Calculated properties

tetragonal Pt₆PdAl [P4/mmm, No. 123] by SG4 => DOS near E_F (about ±0.4 eV) 0.926 states/eV per atom
hexagonal Sc₃Pt₃CuGe₂(10-10) slab [P-62m, No. 189], d_slab = 22.7 Å by PBEsol => workfunction 3.93 eV
CdHgTe₂, (001)-oriented slab, slab thickness of about 12 Å, indexed in the ordered cell, Te atoms nearest the surface replaced with S by r2SCAN => conduction band minimum below the vacuum level 4.37 eV
SrCa2Te3 [Immm], (010) surface, 9.6 Å film by r2SCAN+D3(BJ)-ATM => IP 4.78 eV
monoclinic CaZnAs(001) slab [C2/m, No. 12], d_slab = 12.7 Å by PBEsol => surface energy σ 0.47 J/m^2
hexagonal EuCdPb(11-20) slab [P6₃mc, No. 186], d_slab = 10.0 Å by HSEsol => calculated E_g 0.00 eV
monoclinic HfTaSn₂S₈ [C2/m, No. 12], Bi substituting for Sn (Bi_Sn), 1/4 substitution by r2SCAN+D3(BJ) => DOS near E_F (about ±0.4 eV) 0.298 states/eV per atom
monoclinic AcHO₂(100) slab [P2₁, No. 4], d_slab = 12.7 Å by HISS => calculated E_g 4.90 eV
Y₃Co₂, (0001)-oriented slab, approximately 12 Å thick by HSEsol => workfunction 2.56 eV
monoclinic Zr₅TaSb₂ [C2/c, No. 15], As substituting for Sb (As_Sb), 1/8 substitution by r2SCAN+SOC (remark: doubtful: it includes the strain energy of another functional's geometry) => energy of substitution -0.38 eV
orthorhombic BiSeCl [Pnma, No. 62] by WC => orientationally averaged effective hole mass (harmonic average) 1.424 m_e
Ba2NiN2 [I4/mmm], (001) surface, 12.6 Å film by r2SCAN => max. atomic spin moment m_s 1.085 Bohr magnetons
tetragonal SrAgAl₆ [P4/mmm, No. 123] by r2SCAN => heat of formation -0.18 eV atom⁻¹
orthorhombic Zn₆SSe₅ [Pmm2, No. 25], neutral O interstitial defect (Oᵢ), supercell size: 24 atoms, reference: pure elements by SevenNet-0 (machine-learned potential) => defect formation enthalpy ΔH_f -0.08 eV
hexagonal Ta₅MoN₆ [P-6, No. 174], neutral Ta vacancy (V_Ta) (site 1 of 4), supercell size: 36 atoms, reference: pure elements by HSE06 (remark: doubtful: it includes the strain energy of another functional's geometry) => defect formation enthalpy ΔH_f 3.48 eV
monoclinic CoCu₄Al₅(010) slab [C2/m, No. 12], d_slab = 4.0 Å by HSE06 => calculated E_g 0.00 eV
SrSiAs₂, (110)-oriented slab, slab thickness of about 10 Å, indexed in the ordered cell, As atoms nearest the surface replaced with Bi by r2SCAN => calculated E_g 1.09 eV
rhombohedral Fe₃Te₈ [R-3, No. 148], Ni substituting for Fe (Ni_Fe), 1/9 substitution by PBEsol+DMFT => highest long-lived on-site d-electron moment in the paramagnetic (PM) phase 1.158 Bohr magnetons, largest unscreened (instantaneous) d-shell local moment 1.949 Bohr magnetons
CsNaMg2Sb2 [C2/m] by WC => calculated E_g 0.97 eV
monoclinic FrGaS₂(001) slab [C2/c, No. 15], d_slab = 8.2 Å by r2SCAN => calculated E_g 3.05 eV
Ge2TeSSe2 [P21] by r2SCAN+D3(BJ) (remark: doubtful: it includes the strain energy of another functional's geometry) => mixing energy relative to GeSSe and GeTeSe in the P21/c structure 11.04 meV per atom
cubic KBaCoH₆ [F-43m, No. 216], neutral H vacancy (V_H), 36-atom host supercell by r2SCAN => cell spin magnetic moment 1 Bohr magnetons, max. atomic spin moment m_s 0.597 Bohr magnetons
monoclinic BaCu₄P₂(110) slab [C2/m, No. 12], d_slab = 7.6 Å by r2SCAN+SOC => calculated E_g 0.00 eV
chalcopyrite AgInTe₂, Sc substituting for In (Sc_In), 1/8 substitution by r2SCAN => energy of substitution -1.66 eV
In5Al3P7Sb [Pm], neutral Al-on-In antisite (site 2 of 5), 32-atom cell by r2SCANh => calculated maximum bandgap in the neighbourhood of the Fermi energy 1.643 eV, calculated occupied-unoccupied gap 1.643 eV
γ-CuI(110) slab, d_slab = 10.5 Å by HSE06 => calculated E_g 2.93 eV; vs experimental value: bulk CuI (sphalerite, F-43m): band gap 3.06 eV (298 K)
cubic NaIn₂GaF₆ [Fm-3m, No. 225], neutral Li interstitial defect (Liᵢ), supercell size: 40 atoms, reference: pure elements by HSE06 (remark: doubtful: it includes the strain energy of another functional's geometry) => defect formation enthalpy ΔH_f 0.79 eV
monoclinic Te₂SeSO₈ [Cm, No. 8] by PBEsol => heat of formation -1.06 eV atom⁻¹
cubic EuPtGe(001) slab [P2₁3, No. 198], d_slab = 6.5 Å by MACE-MPA-0 (machine-learned potential) => surface energy σ 0.94 J/m^2
orthorhombic YSc₂In₃N₆ [Pmm2, No. 25], neutral In vacancy (V_In) (site 3 of 3), 24-atom host supercell by DD-RSH-CAM => calculated maximum bandgap in the neighbourhood of the Fermi energy 1.182 eV, calculated occupied-unoccupied gap 0.000 eV, cell spin magnetic moment 3 Bohr magnetons, max. atomic spin moment m_s 0.517 Bohr magnetons
tetragonal AgCu₄Zn₅(101) slab [P4/mmm, No. 123], d_slab = 11.2 Å by HSE06 => workfunction 4.30 eV
orthorhombic Zn₂MnPN₄ [Fmm2, No. 42], Al substituting for Zn (Al_Zn), 1/8 substitution by LDA (remark: doubtful) => cell spin magnetic moment 0.005 Bohr magnetons, max. atomic spin moment m_s 3.779 Bohr magnetons